compound	symmetry	method	bulk modulus [GPa]
Lu3AsSeS	#44	r2SCAN+rVV10	97
TiV5C6	C2/m	r2SCAN	311